First-principles data

At the r2SCAN level, a Ga atom (bonded to 5 O; to 4 O without the defect; 3.34 Å from the defect) at an O vacancy holding one H (charge +1; as H on metal; the missing O was bonded to 1 In, 1 Ga and 2 Zn; nearest metals Ga at 1.9 Å, In at 2.3 Å, Zn at 2.6 Å, Zn at 3.1 Å and In at 3.6 Å) in amorphous InGaZnO4 (remark: not checked against measurements; a learned potential made the glass; includes a lasting rearrangement of the glass; without the cell's charged background, about 0.2 eV higher per unit of positive charge; with the core hole its sign may differ) shows an initial-state Ga 1s binding-energy shift (relative to its element's mean in the defect-free film) of -0.18 eV and an initial-state Ga 1s binding-energy shift (relative to the same atom without the defect) of 0.05 eV.